First-principles data

[r2SCAN meta-GGA] Ba2AlGe2 (Ibam), (110) surface: surface energy = 0.47 J/m²